An In atom (bonded to 5 O; 3.97 Å from the defect) at an O vacancy (charge +2; the missing O was bonded to 1 In, 1 Ga and 1 Zn; nearest metals Ga at 2.2 Å, In at 2.3 Å, Zn at 2.3 Å, Zn at 2.7 Å and Zn at 3.2 Å) in a-InGaZnO<sub>4</sub> (cooling rate 3 K/ps) was studied in HSE06 on r2SCAN geometries (remark: such values missed their lab check, which had only other elements; a learned potential made the glass), where its ¹¹⁵In NQCC (C_Q) equals -166 MHz.
An In atom (bonded to 6 O at 2.14 to 2.36 Å) in In-Ga-Zn oxide (amorphous, 1:1:2 metal atomic ratio) (defect-free quenched configuration #3) was studied in LAK on r2SCAN geometries (remark: such values missed their lab check, which had only other elements; a learned potential made the glass), where its ¹¹⁵In NQCC (C_Q) equals -187 MHz.
An In atom (bonded to 6 O at 2.08 to 2.43 Å) in In-Ga-Zn oxide (amorphous, 5:1:3 metal atomic ratio) (defect-free quenched configuration #2) was studied in HSE06 on r2SCAN geometries (remark: such values missed their lab check, which had only other elements; a learned potential made the glass), where its ¹¹⁵In NQCC (C_Q) equals -266 MHz.
An In atom (bonded to 5 O and 1 H; to 6 O without the defect; 2.15 Å from the defect) at interstitial H (charge -1; as H on metal; nearest metals In at 1.8 Å, In at 2.1 Å, In at 2.9 Å, In at 2.9 Å and In at 3.2 Å) in In-Ga-Zn oxide (amorphous, 10:1:1 metal atomic ratio) was studied in HSE06 on r2SCAN geometries (remark: such values missed their lab check, which had only other elements; a learned potential made the glass; usually not the lowest form at this charge), where its ¹¹⁵In NQCC (C_Q) equals 185 MHz.
An In atom (bonded to 6 O; 3.73 Å from the defect) at an O vacancy holding one H (charge -1; as H on metal; the missing O was bonded to 2 In and 1 Ga; nearest metals In at 1.7 Å, In at 1.8 Å, In at 2.1 Å, In at 3.0 Å and In at 3.6 Å) in In-Ga-Zn oxide (amorphous, 4:1:1 metal atomic ratio) was studied in r2SCAN (remark: such values missed their lab check, which had only other elements; a learned potential made the glass; it may ionize in a larger cell; metals trap two of the electrons, and in HSE06 such forms are almost never as stable as charge +1), where its ¹¹⁵In NQCC (C_Q) equals -134 MHz and its quadrupolar asymmetry parameter η<sub>Q</sub> equals 0.69.
Within HSE06 on r2SCAN geometries, an In atom (bonded to 6 O; 3.74 Å from the defect) at an O vacancy holding one H (charge -1; as H on metal; the missing O was bonded to 3 In; nearest metals In at 1.8 Å, In at 1.9 Å, In at 2.1 Å, Ga at 3.5 Å and In at 3.7 Å) in In-Ga-Zn oxide (amorphous, 3:1:1 metal atomic ratio) (remark: such values missed their lab check, which had only other elements; a learned potential made the glass; it may ionize in a larger cell; metals trap two of the electrons, and in HSE06 such forms are almost never as stable as charge +1) is found to have a ¹¹⁵In NQCC (C_Q) of -133 MHz.
An In atom (bonded to 5 O; to 6 O without the defect; 2.41 Å from the defect) at an O vacancy (charge +2; the missing O was bonded to 4 In; nearest metals In at 2.2 Å, In at 2.4 Å, In at 2.4 Å, In at 2.7 Å and In at 4.0 Å) in In<sub>2</sub>O<sub>3</sub> in the amorphous phase was studied in HSE06 on r2SCAN geometries (remark: such values missed their lab check, which had only other elements; a learned potential made the glass; the sign means little, as η is near 1), where its ¹¹⁵In NQCC (C_Q) equals -207 MHz.
An In atom (bonded to 6 O; 2.46 Å from the defect) at an O vacancy (charge 0; the missing O was bonded to 1 In and 2 Ga; nearest metals Ga at 1.7 Å, Ga at 1.7 Å, In at 2.5 Å, In at 2.9 Å and Ga at 3.2 Å) in amorphous In-Ga mixed oxide with a molar In-to-Ga ratio of 1:1 was studied in LAK on r2SCAN geometries (remark: such values missed their lab check, which had only other elements; a learned potential made the glass), where its ¹¹⁵In NQCC (C_Q) equals -306 MHz.
Within HSE06 on r2SCAN geometries, an In atom (bonded to 5 O; 3.58 Å from the defect) at an O vacancy holding one H (charge +1; as H on metal; the missing O was bonded to 1 Ga and 2 Zn; nearest metals Ga at 1.8 Å, Zn at 1.9 Å, Zn at 2.3 Å, Zn at 2.6 Å and Ga at 3.3 Å) in In-Ga-Zn oxide (amorphous, 1:3:6 metal atomic ratio) (remark: such values missed their lab check, which had only other elements; a learned potential made the glass) is found to have a ¹¹⁵In NQCC (C_Q) of 216 MHz.
An In atom (bonded to 6 O at 2.11 to 2.50 Å) in amorphous In-Ga mixed oxide with a molar In-to-Ga ratio of 3:1 (defect-free quenched configuration #3) was studied in HSE06 on r2SCAN geometries (remark: such values missed their lab check, which had only other elements; a learned potential made the glass), where its ¹¹⁵In NQCC (C_Q) equals 236 MHz.
An In atom (bonded to 5 O; 3.70 Å from the defect) at an O vacancy holding one H (charge +1; as H on metal; the missing O was bonded to 1 In, 1 Ga and 2 Zn; nearest metals Zn at 1.9 Å, Zn at 2.0 Å, Ga at 2.9 Å, Ga at 3.0 Å and In at 3.7 Å) in amorphous In-Ga-Zn oxide (In:Ga:Zn = 4:2:3) was studied in r2SCAN (remark: such values missed their lab check, which had only other elements; a learned potential made the glass; includes a lasting rearrangement of the glass), where its ¹¹⁵In NQCC (C_Q) equals 329 MHz and its quadrupolar asymmetry parameter η<sub>Q</sub> equals 0.60.
An In atom (bonded to 6 O; 3.63 Å from the defect) at interstitial H (charge -1; as H on metal; nearest metals Ga at 1.6 Å, Ga at 2.1 Å, Zn at 2.9 Å, Ga at 3.2 Å and Ga at 3.2 Å) in In-Ga-Zn oxide (amorphous, 2:1:2 metal atomic ratio) was studied in r2SCAN (remark: such values missed their lab check, which had only other elements; a learned potential made the glass; usually not the lowest form at this charge), where its ¹¹⁵In NQCC (C_Q) equals -109 MHz and its quadrupolar asymmetry parameter η<sub>Q</sub> equals 0.74.
An In atom (bonded to 5 O; to 6 O without the defect; 2.69 Å from the defect) at an O vacancy (charge +2; the missing O was bonded to 2 In and 2 Ga; nearest metals Ga at 2.2 Å, In at 2.6 Å, In at 2.7 Å, Ga at 2.7 Å and Ga at 3.4 Å) in amorphous In-Ga mixed oxide with a molar In-to-Ga ratio of 2:1 was studied in r2SCAN (remark: such values missed their lab check, which had only other elements; a learned potential made the glass), where its ¹¹⁵In NQCC (C_Q) equals -187 MHz and its quadrupolar asymmetry parameter η<sub>Q</sub> equals 0.68.
Within LAK on r2SCAN geometries, an In atom (bonded to 5 O; 2.54 Å from the defect) at an O vacancy holding two H (charge +2; as one H on metal and a hydroxyl; the missing O was bonded to 2 In and 2 Zn; nearest metals Zn at 1.9 Å, In at 2.0 Å, In at 2.3 Å, Zn at 3.0 Å and Zn at 3.5 Å) in amorphous In-Zn oxide (In:Zn = 1:2) (remark: such values missed their lab check, which had only other elements; a learned potential made the glass) is found to have a ¹¹⁵In NQCC (C_Q) of 102 MHz.
An In atom (with a share of the trapped electrons; neighbours O at 2.11, 2.20, 2.32 and 2.56 Å; nearest metal In at 2.90 Å; 4.99 Å from the defect) at an O vacancy holding one H (charge -1; as H on metal; the missing O was bonded to 3 In and 1 Zn; nearest metals Zn at 1.9 Å, In at 2.2 Å, In at 2.2 Å, In at 2.8 Å and Zn at 3.5 Å) in amorphous In-Ga-Zn oxide (In:Ga:Zn = 2:1:1) was studied in HSE06 on r2SCAN geometries (remark: such values missed their lab check, which had only other elements; a learned potential made the glass; it may ionize in a larger cell; metals trap two of the electrons, and in HSE06 such forms are almost never as stable as charge +1), where its ¹¹⁵In NQCC (C_Q) equals -358 MHz and its quadrupolar asymmetry parameter η<sub>Q</sub> equals 0.52.
An In atom (bonded to 6 O; 2.92 Å from the defect) at interstitial H (charge -1; as H on metal; nearest metals In at 1.8 Å, Ga at 2.7 Å, In at 2.9 Å, Ga at 3.3 Å and Ga at 3.7 Å) in amorphous In-Ga-Zn oxide (In:Ga:Zn = 2:2:1) was studied in HSE06 on r2SCAN geometries (remark: such values missed their lab check, which had only other elements; a learned potential made the glass; usually not the lowest form at this charge; includes a lasting rearrangement of the glass), where its ¹¹⁵In NQCC (C_Q) equals -300 MHz.
Within r2SCAN, an In atom (bonded to 5 O; 3.60 Å from the defect) at an O vacancy (charge +2; the missing O was bonded to 2 In and 1 Zn; nearest metals Zn at 2.1 Å, In at 2.4 Å, In at 2.4 Å, Zn at 3.0 Å and In at 3.3 Å) in amorphous In-Ga-Zn oxide (In:Ga:Zn = 5:1:6) (remark: such values missed their lab check, which had only other elements; a learned potential made the glass; includes a lasting rearrangement of the glass) is found to have a ¹¹⁵In NQCC (C_Q) of 169 MHz and a quadrupolar asymmetry parameter η<sub>Q</sub> of 0.65.
Within HSE06 on r2SCAN geometries, an In atom (bonded to 4 O; 3.67 Å from the defect) at an O vacancy (charge 0; the missing O was bonded to 1 In, 1 Ga and 2 Zn; nearest metals In at 1.4 Å, Zn at 1.8 Å, Zn at 2.6 Å, Ga at 3.0 Å and Ga at 3.6 Å) in In-Ga-Zn oxide (amorphous, 3:1:2 metal atomic ratio) (remark: such values missed their lab check, which had only other elements; a learned potential made the glass) is found to have a ¹¹⁵In NQCC (C_Q) of 281 MHz.
Within HSE06 on r2SCAN geometries, an In atom (bonded to 4 O and 1 H; to 5 O without the defect; 1.98 Å from the defect) at an O vacancy holding one H (charge +1; as H on metal; the missing O was bonded to 1 In and 4 Zn; nearest metals Zn at 1.8 Å, Zn at 2.2 Å, In at 2.2 Å, Zn at 2.6 Å and Zn at 2.7 Å) in amorphous In-Zn mixed oxide with a molar In-to-Zn ratio of 1:5 (remark: such values missed their lab check, which had only other elements; a learned potential made the glass) is found to have a ¹¹⁵In NQCC (C_Q) of 222 MHz.